Computed values

Within r²SCAN, manganese indium aluminum sulfide (MnInAlS4) (I-4, No. 82) is found to have a volume of 23 Å³/atom. Within r²SCAN, Cs2Sr3Si8 (R-3m) is found to have a formation energy of -0.3 eV/atom. Within r2SCANh, ordered Cs0.5Rb0.5PaSe3 (Fm-3m, No. 225) is found to have a formation energy of -1.7 eV/atom. Within r²SCAN, calcite-type iron borate is found to have a weak magnetisation μ0M of 19.3 mT.